Ge2As2Te5 (space group P-3m1, trigonal)
functional: MGGAC
calculated smallest valence-to-conduction band gap at the same k-point: 0.358 eV

AgAuCaGeTe4 (space group I-4, tetragonal)
functional: r²SCAN+D3(BJ)
calculated smallest valence-to-conduction band gap at the same k-point: 0.450 eV